According to GGA-PBEsol, Mg3Y3Pd2Au in P-62m has a lowest zone-center optical phonon frequency (negative if imaginary) of 74.55 1/cm.

At the GGA-PBEsol level, Ti5Ru in P63/mmc shows a lowest zone-center optical phonon frequency (negative if imaginary) of 87.33 1/cm.

According to GGA-PBEsol, trigonal LiGeBiTe<sub>3</sub> in P3m1, no. 156 has a lowest zone-center optical phonon frequency (negative if imaginary) of 54.47 1/cm.

According to GGA-PBEsol, tetragonal Zr<sub>4</sub>NbC<sub>4</sub> in I4/m, no. 87 has a lowest zone-center optical phonon frequency (negative if imaginary) of 176.7 1/cm.

According to SevenNet-0 (machine-learned potential), monoclinic HfNbTi<sub>2</sub>C<sub>4</sub> in Cm, no. 8 has a lowest zone-center optical phonon frequency (negative if imaginary) of 127.3 1/cm.

At the PET-MAD-S 1.6 (machine-learned potential) level, cubic TaNbWMo in F-43m, no. 216 shows a lowest zone-center optical phonon frequency (negative if imaginary) of 143.8 1/cm.

According to PET-OMat-S (machine-learned potential), hexagonal WMo<sub>2</sub>Ru<sub>3</sub> in P-6m2, no. 187 has a lowest zone-center optical phonon frequency (negative if imaginary) of 52.76 1/cm.

At the r²SCAN level, trigonal CuSnSb in P3m1, no. 156 shows a lowest zone-center optical phonon frequency (negative if imaginary) of 92.04 1/cm.

According to GGA-PBEsol, ScZnSn in Pnma has a lowest zone-center optical phonon frequency (negative if imaginary) of 49.98 1/cm.

According to EAM (force field), PtAu4Ag4 in I4/mmm has a lowest zone-center optical phonon frequency (negative if imaginary) of 72.08 1/cm.

According to GGA-PBEsol, tetragonal Au<sub>4</sub>In in I4/m, no. 87 has a lowest zone-center optical phonon frequency (negative if imaginary) of 58.33 1/cm.

According to GGA-PBEsol, monoclinic CsK<sub>4</sub>H<sub>5</sub> in C2/m, no. 12 has a lowest zone-center optical phonon frequency (negative if imaginary) of 46.06 1/cm.

At the PET-OMat-S+D3(BJ) (machine-learned potential) level, trigonal HgZn<sub>2</sub>S<sub>3</sub> in P3m1, no. 156 shows a lowest zone-center optical phonon frequency (negative if imaginary) of 33.78 1/cm.

At the PET-OMat-S (machine-learned potential) level, tetragonal Mg<sub>2</sub>ScCu in I4/mmm, no. 139 shows a lowest zone-center optical phonon frequency (negative if imaginary) of 59.20 1/cm.

At the GGA-PBEsol level, trigonal CsLiHgF<sub>6</sub> in P312, no. 149 shows a lowest zone-center optical phonon frequency (negative if imaginary) of -116.4 1/cm.

At the PET-OMAD-S (machine-learned potential) level, rhombohedral Rh<sub>3</sub>In<sub>4</sub> in R-3m, no. 166 shows a lowest zone-center optical phonon frequency (negative if imaginary) of 77.90 1/cm.

According to PET-OMat-S (machine-learned potential), cubic LaYPdCu in F-43m, no. 216 has a lowest zone-center optical phonon frequency (negative if imaginary) of 51.33 1/cm.

At the GGA-PBEsol level, monoclinic SrSbO<sub>2</sub>Cl in P2<sub>1</sub>/m, no. 11 shows a lowest zone-center optical phonon frequency (negative if imaginary) of 68.13 1/cm.

At the PET-MAD-S 1.6 (machine-learned potential) level, Ta3Ga2N in P4132 shows a lowest zone-center optical phonon frequency (negative if imaginary) of 105.3 1/cm.

At the GGA-PBEsol level, monoclinic CaLaCuTe<sub>3</sub> in P2<sub>1</sub>/m, no. 11 shows a lowest zone-center optical phonon frequency (negative if imaginary) of 26.20 1/cm.

At the PET-MAD-S 1.6 (machine-learned potential) level, orthorhombic Ti<sub>3</sub>VC<sub>3</sub> in Cmcm, no. 63 shows a lowest zone-center optical phonon frequency (negative if imaginary) of 166.7 1/cm.

At the GGA-PBEsol level, Ba2HgO2Br2 in C2/m shows a lowest zone-center optical phonon frequency (negative if imaginary) of 61.29 1/cm.

At the PET-OMat-S (machine-learned potential) level, Fe3Co2Pd in P4/mmm shows a lowest zone-center optical phonon frequency (negative if imaginary) of 91.07 1/cm.

According to rVV10, monoclinic TeAsI in P2<sub>1</sub>/m, no. 11 has a lowest zone-center optical phonon frequency (negative if imaginary) of 53.69 1/cm.

At the GGA-PBEsol level, Ca2BiSb in R3m shows a lowest zone-center optical phonon frequency (negative if imaginary) of 69.14 1/cm.

According to PET-OMat-S (machine-learned potential), rhombohedral Ni<sub>2</sub>AgSn<sub>4</sub> in R-3m, no. 166 has a lowest zone-center optical phonon frequency (negative if imaginary) of 60.09 1/cm.

At the PET-OMat-S (machine-learned potential) level, tetragonal TiVC in I4<sub>1</sub>md, no. 109 shows a lowest zone-center optical phonon frequency (negative if imaginary) of 200.0 1/cm.

At the LDA level, tetragonal Ni<sub>5</sub>SnSe<sub>2</sub> in I4/mmm, no. 139 shows a lowest zone-center optical phonon frequency (negative if imaginary) of 79.40 1/cm.

According to PET-OMat-S (machine-learned potential), orthorhombic Co<sub>2</sub>PtNi<sub>3</sub> in Amm2, no. 38 has a lowest zone-center optical phonon frequency (negative if imaginary) of 84.33 1/cm.

According to GGA-PBEsol, orthorhombic Ru<sub>6</sub>Al<sub>5</sub>P in Immm, no. 71 has a lowest zone-center optical phonon frequency (negative if imaginary) of 120.3 1/cm.

According to PET-MAD-S 1.6 (machine-learned potential), tetragonal Y<sub>2</sub>RhSi<sub>2</sub> in P4/mbm, no. 127 has a lowest zone-center optical phonon frequency (negative if imaginary) of 73.70 1/cm.

At the GGA-PBEsol level, rhombohedral NaLi<sub>4</sub>NBr<sub>2</sub> in R-3m, no. 166 shows a lowest zone-center optical phonon frequency (negative if imaginary) of 68.95 1/cm.